First-principles data

At the DD-r2SCANH level, MgHfIrTl (F-43m, No. 216) shows a calculated bandgap energy of 1.0 eV. According to GGA-PBEsol, NbRh3 (Pm-3m) (+3% biaxial strain in the (110) plane) has a DOS near EF (about ±0.2 eV) of 0.611 states/eV per atom, a Fermi-surface average of vF of 4.913 10⁵ m/s, a strain energy of 43.91 meV per atom and a direction-averaged in-plane stress σip (positive for tension) of 15.64 GPa. According to M05-2X, CsNaMg2Sb2 (P4mm) has a calculated minimum direct energy gap of 3.475 eV. At the r2SCAN+rVV10 level, NiSiP (F-43m, No. 216) shows a cell volume per atom of 14 A^3/atom. At the HISS level, Co2HfSi2 (I4/mmm, No. 139) (biaxially strained by +2% in the (110) plane, cell otherwise fixed) (remark: without LO-TO splitting) shows a highest optical phonon frequency at Γ of 498 1/cm. According to r²SCAN, TiOs2Pb (Fm-3m, No. 225) has a lowest zone-center optical phonon frequency (negative if imaginary) of 159.2 1/cm. At the GGA-PBEsol level, lutetium titanate (C2/m, No. 12) (+3% strain along the [001] axis, no transverse cell relaxation) shows a strain energy of 7.426 meV per atom and a σ_uniaxial (tensile > 0) of 5.606 GPa. According to GGA-PBEsol, Zr5Te (Cmmm, No. 65) (at 8 GPa) has a lattice parameter a of 4.681 Å, a lattice constant b of 13.80 Å, a c-axis lattice parameter of 3.750 Å, a D_calc of 8.002 g/cc, a mean nearest-neighbor separation of 2.950 Å and a mean distance d_avg of the 12 nearest atoms from the Zr site of 3.083 Å. According to HSE, In2Al5As4P3 (R3m, No. 160) has a formation energy of -0.5 eV per atom. At the HSE06+BSE level, M'-lutetium tantalate (biaxially strained by +2.4% in the (100) plane, cell otherwise fixed) (remark: doubtful) shows an electron–hole binding energy of the lowest direct excitonic state of 1.058 eV, a first bright exciton energy EX of 5.040 eV and a n_BSE(589 nm) of 2.183. According to HSE, La2ZnO2 (I4/mmm) has a DOS near EF (about ±0.2 eV) of 0.356 states/eV per atom, a Voigt–Reuss–Hill shear modulus of 23.14 GPa, a VRH-averaged elastic modulus E of 61.27 GPa, an elastic stiffness coefficient c11 of 115.8 GPa, an elastic stiffness coefficient c12 of 43.48 GPa and an elastic stiffness coefficient c13 of 32.06 GPa. At the HSE level, MgCdHg2S4 (Pm, No. 6) shows a calculated minimum direct energy gap of 1.693 eV.